Simulation summary

tetragonal BaMgAg (No. 129) / r2SCAN / density of states N(E) averaged over approximately E_F ± 0.2 eV 0.873 states/eV per atom
cubic TiVRuSn(110) surface (No. 216), 4.4 Å thick film / PBEsol / density of states N(E) averaged over approximately E_F ± 0.2 eV 1.188 states/eV per atom / spin polarisation of the electronic states near the Fermi level 12.73 % / highest spin moment of any atom 1.489 Bohr magnetons
Y4SeS2 (R-3m), (11-20) surface, 5.8 Å film / HSE06 / density of states N(E) averaged over approximately E_F ± 0.2 eV 0.608 states/eV per atom
monoclinic TiAsS4 (No. 10), isolated sheet, 2 ML / HSE06+D3(BJ) / density of states N(E) averaged over approximately E_F ± 0.2 eV 0.210 states/eV per atom
hexagonal BaCuSi(11-20) surface (No. 187), 8.2 Å thick film / r2SCAN+SOC / density of states N(E) averaged over approximately E_F ± 0.2 eV 0.730 states/eV per atom
rhombohedral CoCuSn4(11-20) surface (No. 166), 8.8 Å thick film / r2SCAN (remark: doubtful) / density of states N(E) averaged over approximately E_F ± 0.2 eV 0.359 states/eV per atom
tetragonal Cs4CaF5(001) surface (No. 87), 9.0 Å thick film / r2SCAN+SOC / density of states N(E) averaged over approximately E_F ± 0.2 eV 0.290 states/eV per atom
monoclinic Pd2InSb(001) surface (No. 14), 6.1 Å thick film / PBEsol / density of states N(E) averaged over approximately E_F ± 0.2 eV 0.334 states/eV per atom
Ni2In-type FeNiGe(10-10) surface, 10.4 Å thick film / r2SCAN (remark: not the ground state) / density of states N(E) averaged over approximately E_F ± 0.2 eV 0.667 states/eV per atom / spin polarisation of the electronic states near the Fermi level -47.19 % / highest spin moment of any atom 2.960 Bohr magnetons
TiIr, thin (010)-oriented layer, ~8 Å thick ({110} of the parent tetragonal lattice), outermost Ir replaced by Pt / PBEsol / density of states N(E) averaged over approximately E_F ± 0.2 eV 1.274 states/eV per atom
Y2CuGa, thin (110)-oriented layer, ~7 Å thick / PBEsol / density of states N(E) averaged over approximately E_F ± 0.2 eV 0.737 states/eV per atom
tetragonal Mg3RhAg2(101) surface (No. 123), 9.1 Å thick film / PBEsol / density of states N(E) averaged over approximately E_F ± 0.2 eV 0.373 states/eV per atom
cubic Sc2RuNi(110) surface (No. 225), 8.9 Å thick film / rev-vdW-DF2 / density of states N(E) averaged over approximately E_F ± 0.2 eV 0.704 states/eV per atom
tetragonal UCu2Si2(100) surface (No. 139), 3.9 Å thick film / HSE06 / density of states N(E) averaged over approximately E_F ± 0.2 eV 0.372 states/eV per atom / spin polarisation of the electronic states near the Fermi level 50.40 %
orthorhombic Ti6O(100) surface (No. 65), 8.8 Å thick film / BEEF-vdW / density of states N(E) averaged over approximately E_F ± 0.2 eV 1.358 states/eV per atom
orthorhombic La3Al3Si(010) surface (No. 44), 11.0 Å thick film / HSE12+SOC / density of states N(E) averaged over approximately E_F ± 0.2 eV 0.508 states/eV per atom
tetragonal Ni3Si (No. 139) / LDA / density of states N(E) averaged over approximately E_F ± 0.2 eV 0.980 states/eV per atom
Mg2LaInSi (I4mm), (100) surface, 8.8 Å film / PBEsol / density of states N(E) averaged over approximately E_F ± 0.2 eV 0.747 states/eV per atom
tetragonal LaPd2Ga2(100) surface (No. 129), 8.8 Å thick film / r2SCAN / density of states N(E) averaged over approximately E_F ± 0.2 eV 0.681 states/eV per atom
monoclinic Ta2Mo2C3(010) surface (No. 12), 4.6 Å thick film / HSE06 (remark: doubtful) / density of states N(E) averaged over approximately E_F ± 0.2 eV 0.313 states/eV per atom
orthorhombic Au8Ag3Al2(010) surface (No. 65), 14.9 Å thick film / HSE12 (remark: doubtful) / density of states N(E) averaged over approximately E_F ± 0.2 eV 0.182 states/eV per atom
SrAg2GeSi (I4mm) / HISS / density of states N(E) averaged over approximately E_F ± 0.2 eV 0.246 states/eV per atom
hexagonal Bi3Se3O(0001) surface (No. 176), 12.1 Å thick film / r2SCAN / density of states N(E) averaged over approximately E_F ± 0.2 eV 0.367 states/eV per atom
monoclinic La2PtSn2(010) surface (No. 12), 4.6 Å thick film / BEEF-vdW / density of states N(E) averaged over approximately E_F ± 0.2 eV 0.785 states/eV per atom